Calculated properties

heavily doped BP (F-43m) with 1.56% substitution of P by Ge ([Ge] = 6.7×10²⁰ cm⁻³), regularly spaced neutral dopants, constrained to the pristine r2SCAN cell, no SO coupling by TASK on r²SCAN geometries (remark: the same calculation in HSE06 missed its lab check) -> calculated change in the gap between the host-like VBM and CBM on doping -0.093 eV
heavily doped AlAs (F-43m) with 3.12% substitution of As by Si ([Si] = 6.8×10²⁰ cm⁻³), regularly spaced neutral dopants, constrained to the pristine r2SCAN cell, no SO coupling by LAK on r²SCAN geometries (remark: the same calculation in HSE06 missed its lab check) -> calculated change in the gap between the host-like VBM and CBM on doping -0.126 eV
InSb (F-43m) with Bi on 1.56% of the Sb sites (2.3×10²⁰ cm⁻³), periodic array of neutral dopants, at the undoped r2SCAN+rVV10 lattice, no spin-orbit coupling by r2SCAN meta-GGA (remark: the same calculation in HSE06 missed its lab check) -> calculated change in the gap between the host-like VBM and CBM on doping -0.021 eV
P63mc ZnO containing 1.2×10²¹ cm⁻³ of P_Zn substitutional defects (2.78% of Zn sites), supercell with periodic neutral dopants, lattice constants from r2SCAN for the undoped host, m site, no spin-orbit by HSE06 on r²SCAN geometries (remark: this method missed its lab check; another form is close in energy, and other methods may prefer it) -> calculated change in the gap between the host-like VBM and CBM on doping 0.098 eV
heavily doped AlAs (F-43m) with 3.12% substitution of As by S ([S] = 6.8×10²⁰ cm⁻³), regularly spaced neutral dopants, constrained to the pristine r2SCAN cell, no SO coupling by TASK on r²SCAN geometries (remark: the same calculation in HSE06 missed its lab check) -> calculated change in the gap between the host-like VBM and CBM on doping -0.027 eV
P63mc AlN containing 1.3×10²¹ cm⁻³ of B_Al substitutional defects (2.78% of Al sites), regularly spaced neutral dopants, constrained to the pristine r2SCAN cell, no SO coupling by TASK on r²SCAN geometries (remark: the same calculation in HSE06 missed its lab check) -> calculated change in the gap between the host-like VBM and CBM on doping -0.156 eV
heavily doped CdTe (F-43m) with 6.25% substitution of Te by N ([N] = 9.0×10²⁰ cm⁻³), periodic dopant array, charge state q = 0, cell fixed to the undoped r2SCAN+rVV10 lattice, no SOC by r2SCAN meta-GGA (remark: the same calculation in HSE06 missed its lab check) -> calculated change in the gap between the host-like VBM and CBM on doping -0.354 eV
CdSe:Br (wurtzite, P6₃mc) with Br replacing 1.39% of the Se atoms (2.4×10²⁰ cm⁻³), periodic dopant array, charge state q = 0, cell fixed to the undoped r2SCAN+rVV10 lattice, no SOC by LAK on r²SCAN geometries (remark: the same calculation in HSE06 missed its lab check) -> calculated change in the gap between the host-like VBM and CBM on doping -0.007 eV
InP (F-43m) with F on 3.12% of the P sites (6.1×10²⁰ cm⁻³), periodic array of neutral dopants, at the undoped r2SCAN+rVV10 lattice, site symmetry mm2, no spin-orbit coupling by HSE06 on r²SCAN geometries (remark: not checked against measurements; another form is close in energy, and other methods may prefer it; other states lie between the host-like edges) -> calculated change in the gap between the host-like VBM and CBM on doping 0.231 eV, calculated doped-supercell band gap (filled to empty bands, sampled k-points) 1.552 eV
tin-doped c-BN (F-43m) (Sn on 1.56% of B sites, 1.3×10²¹ Sn atoms per cm³), regularly spaced neutral dopants, constrained to the pristine r2SCAN cell, no SO coupling by LAK on r²SCAN geometries (remark: the same calculation in HSE06 missed its lab check) -> calculated change in the gap between the host-like VBM and CBM on doping -0.122 eV
heavily doped Si (Fd-3m) with Be substituting for 0.781% of the host atoms (3.9×10²⁰ cm⁻³), regularly spaced neutral dopants, constrained to the pristine r2SCAN cell, no SO coupling by LAK on r²SCAN geometries (remark: the same calculation in HSE06 missed its lab check) -> calculated change in the gap between the host-like VBM and CBM on doping -0.106 eV
R3m InGaZnO4 with Sc substituted for 6.25% of the Zn atoms (7.7×10²⁰ cm⁻³), crystalline, Ga and Zn in distinct layers, ordered neutral dopants, lattice constants fixed at pristine r2SCAN values, SOC neglected by r2SCAN meta-GGA (remark: the same calculation in HSE06 missed its lab check) -> calculated change in the gap between the host-like VBM and CBM on doping 0.078 eV
hexagonal 2H-WSe2 (P63/mmc) with Se sites 2.08% occupied by Si (6.7×10²⁰ dopants/cm³), non-SOC calculation, bulk layered phase, ordered array of charge-neutral dopants, undoped lattice constants from r2SCAN+rVV10 by TASK on r²SCAN+rVV10 geometries (remark: not checked against measurements; other states lie between the host-like edges) -> calculated change in the gap between the host-like VBM and CBM on doping 0.082 eV
heavily doped CdTe (F-43m) with 6.25% substitution of Cd by Li ([Li] = 9.0×10²⁰ cm⁻³), periodic dopant array, charge state q = 0, cell fixed to the undoped r2SCAN+rVV10 lattice, no SOC by LAK on r²SCAN geometries (remark: the same calculation in HSE06 missed its lab check) -> calculated change in the gap between the host-like VBM and CBM on doping 0.127 eV
P63mc GaN containing 2.7×10²¹ cm⁻³ of Y_Ga substitutional defects (6.25% of Ga sites), regularly spaced neutral dopants, constrained to the pristine r2SCAN cell, no SO coupling by HSE06 on r²SCAN geometries (remark: this method missed its lab check) -> calculated change in the gap between the host-like VBM and CBM on doping 0.141 eV
heavily doped AlSb (F-43m) with 1.56% substitution of Sb by C ([C] = 2.7×10²⁰ cm⁻³), periodic dopant array, charge state q = 0, cell fixed to the undoped r2SCAN+rVV10 lattice, no SOC by LAK on r²SCAN geometries (remark: the same calculation in HSE06 missed its lab check) -> calculated change in the gap between the host-like VBM and CBM on doping -0.044 eV
titanium-doped GeO2 in the rutile (P42/mnm) structure (Ti on 2.08% of Ge sites, 7.5×10²⁰ Ti atoms per cm³), regularly spaced neutral dopants, constrained to the pristine r2SCAN cell, no SO coupling by TASK on r²SCAN geometries (remark: the same calculation in HSE06 missed its lab check; other states lie between the host-like edges) -> calculated change in the gap between the host-like VBM and CBM on doping 0.094 eV
InAlP2:Mg (P-4m2, 12.5% of In sites, [Mg] = 1.4×10²¹ cm⁻³), ordered alloy phase, periodic dopants in the neutral charge state, undoped r2SCAN lattice vectors, spin-orbit effects omitted by HSE06 on r²SCAN geometries (remark: this method missed its lab check) -> calculated change in the gap between the host-like VBM and CBM on doping 0.011 eV
chlorine-doped c-ZnS (F-43m) (Cl on 6.25% of S sites, 1.6×10²¹ Cl atoms per cm³), regularly spaced neutral dopants, constrained to the pristine r2SCAN cell, no SO coupling by LAK on r²SCAN geometries (remark: the same calculation in HSE06 missed its lab check) -> calculated change in the gap between the host-like VBM and CBM on doping -0.041 eV
diamond (Fd-3m) with Sn_C defects at a concentration of 5.5×10²¹ cm⁻³ (site fraction 3.12%), regularly spaced neutral dopants, constrained to the pristine r2SCAN cell, no SO coupling by TASK on r²SCAN geometries (remark: the same calculation in HSE06 missed its lab check; other states lie between the host-like edges) -> calculated change in the gap between the host-like VBM and CBM on doping -0.760 eV
heavily doped ZnTe (F-43m) with 3.12% substitution of Zn by Li ([Li] = 5.6×10²⁰ cm⁻³), periodic dopant array, charge state q = 0, cell fixed to the undoped r2SCAN+rVV10 lattice, no SOC by LAK on r²SCAN geometries (remark: the same calculation in HSE06 missed its lab check) -> calculated change in the gap between the host-like VBM and CBM on doping 0.015 eV
bulk ZnSe (F-43m) in which Na substitutes for 6.25% of the Zn (N_Na = 1.4×10²¹ cm⁻³), regularly spaced neutral dopants, constrained to the pristine r2SCAN cell, no SO coupling by HSE06 on r²SCAN geometries (remark: this method missed its lab check) -> calculated change in the gap between the host-like VBM and CBM on doping 0.086 eV